First-principles data

Crystal  Space group  Theory  Result
zinc-blende aluminum phosphide  -  PBEsol  highest zone-centre vibration of the computed cell 433.9 cm⁻¹
cubic ordered Nb0.5Ta0.5Mo  No. 225  PET-MAD-S 1.6 (machine-learned potential)  energy of formation -0.15 eV/atom